r2SCAN+rVV10 gives Br5FRb2Re [I4mm, no. 107] a field gradient Vzz (Rb) of 1.27 ×10²¹ V/m², a field gradient's asymmetry (Rb) of 0.02, a quadrupole coupling size (Rb) of 4.11 MHz, a highest NQR line (Rb) of 2.05 MHz, a field gradient Vzz (Re) of -15.4 ×10²¹ V/m² and a field gradient's asymmetry (Re) of 0.00.
r2SCAN+rVV10 gives Cl6LiPa [C2/m, no. 12] a field gradient Vzz (Li) of 0.054 ×10²¹ V/m², a field gradient's asymmetry (Li) of 0.12, a quadrupole coupling size (Li) of 0.052 MHz, a highest NQR line (Li) of 0.026 MHz, a field gradient Vzz (Pa) of 11.6 ×10²¹ V/m² and a field gradient's asymmetry (Pa) of 0.70.
r²SCAN predicts that Ag4Ga7Zn [P-3m1, no. 164] has a field gradient Vzz (Zn) of -4.13 ×10²¹ V/m², a field gradient's asymmetry (Zn) of 0.00, a quadrupole coupling size (Zn) of 12.2 MHz and a highest NQR line (Zn) of 3.65 MHz.
r²SCAN gives MnPd3Ti8 [P4/mmm, no. 123] a field gradient Vzz (Mn) of 0.43 ×10²¹ V/m², a field gradient's asymmetry (Mn) of 0.00, a quadrupole coupling size (Mn) of 3.45 MHz and a highest NQR line (Mn) of 1.03 MHz.
r²SCAN gives CdCu2S2Se2Sn [C2, no. 5] a field gradient Vzz (Sn) of -1.96 ×10²¹ V/m², a field gradient's asymmetry (Sn) of 0.13, a field gradient Vzz (Se) of 24.8 ×10²¹ V/m², a field gradient's asymmetry (Se) of 0.26, a field gradient Vzz (S) of 9.91 ×10²¹ V/m² and a field gradient's asymmetry (S) of 0.30.
r²SCAN gives BiRh4Sb3Sr2 [P-4m2, no. 115] a field gradient Vzz (Sr) of 1.46 ×10²¹ V/m², a field gradient's asymmetry (Sr) of 0.23, a quadrupole coupling size (Sr) of 10.8 MHz, a highest NQR line (Sr) of 1.79 MHz, a field gradient Vzz (Bi) of -46.2 ×10²¹ V/m² and a field gradient's asymmetry (Bi) of 0.00.
r2SCAN+rVV10 predicts that C7H7BrSe [Pna21] has a field gradient Vzz (Se) of -53.9 ×10²¹ V/m², a field gradient's asymmetry (Se) of 0.58, a field gradient Vzz (Br) of 72.9 ×10²¹ V/m², a field gradient's asymmetry (Br) of 0.08, a quadrupole coupling size (Br) of 544 MHz and a highest NQR line (Br) of 272 MHz.
r²SCAN predicts that BaSrGe2 [Pmc21] has a field gradient Vzz (Ba) of 7.31 ×10²¹ V/m², a field gradient's asymmetry (Ba) of 0.84, a quadrupole coupling size (Ba) of 41.7 MHz, a highest NQR line (Ba) of 23.2 MHz, a field gradient Vzz (Sr) of 5.68 ×10²¹ V/m² and a field gradient's asymmetry (Sr) of 0.11.
r²SCAN gives Al2NiV [P4/mmm, no. 123] a field gradient Vzz (V) of -0.66 ×10²¹ V/m², a field gradient's asymmetry (V) of 0.00, a quadrupole coupling size (V) of 0.829 MHz, a highest NQR line (V) of 0.178 MHz, a field gradient Vzz (Ni) of 3.18 ×10²¹ V/m² and a field gradient's asymmetry (Ni) of 0.00.
r²SCAN gives SrZnGe [P63/mmc] a field gradient Vzz (Zn) of 10.1 ×10²¹ V/m², a field gradient's asymmetry (Zn) of 0.00, a quadrupole coupling size (Zn) of 29.9 MHz, a highest NQR line (Zn) of 8.97 MHz, a field gradient Vzz (Ge) of -1.35 ×10²¹ V/m² and a field gradient's asymmetry (Ge) of 0.00.
r²SCAN gives AuMnZn3 [Cmcm, no. 63] a field gradient Vzz (Mn) of 3.27 ×10²¹ V/m², a field gradient's asymmetry (Mn) of 0.09, a quadrupole coupling size (Mn) of 26.1 MHz and a highest NQR line (Mn) of 7.81 MHz.
r²SCAN predicts that Zr2TiSnO8 [P2] has a field gradient Vzz (Ti) of -3.93 ×10²¹ V/m², a field gradient's asymmetry (Ti) of 0.14, a quadrupole coupling size (Ti) of 23.5 MHz, a highest NQR line (Ti) of 5.02 MHz, a field gradient Vzz (Sn) of -5.89 ×10²¹ V/m² and a field gradient's asymmetry (Sn) of 0.09.